Simulation summary

harmonic transition-state theory on optB88-vdW//rev-vdW-DF2 run on reaction Al(CH3CH(CH2)CH3)2(acac)* → Al(CH3CH(CH2)CH3)2* + acac* on Al/Cu-terminated η2-CuAl(001) (axes b < c < a), acac: acetylacetonate (remark: the same calculation in rev-vdW-DF2 missed its lab check on barriers; only an estimate, as no saddle converged) finished: log10(kf/s⁻¹) at 200 °C = -3.2, log10(kf/s⁻¹) at 300 °C = -0.2, log10(kf/s⁻¹) at 400 °C = 1.9, log10 of the reverse rate coefficient in s⁻¹ per surface site at 300 °C, for unit coverages of the reacting species = 5.8, common logarithm of the reaction probability per molecule striking the surface from the gas at 300 °C = 0.0